Calculated properties

Q: What does rev-vdW-DF2 give for the reaction of adsorbed cyclo[CCHCHCHCHCH] with adsorbed O to adsorbed cyclo[CCCHCHCHCH] and OH on Rh(100)?
A: The d(C–H) at the transition state for the bond being cleaved is 1.47 Å, the TS H···O distance (bond formation) is 1.15 Å, the magnitude of the imaginary frequency at the transition state in the rigid-slab approximation is 1027 cm⁻¹, the Bader charge on the adsorbate in the transition state (net) is -0.85 e and the E<sub>ZPE</sub>(TS) − E<sub>ZPE</sub>(IS) is -0.12 eV.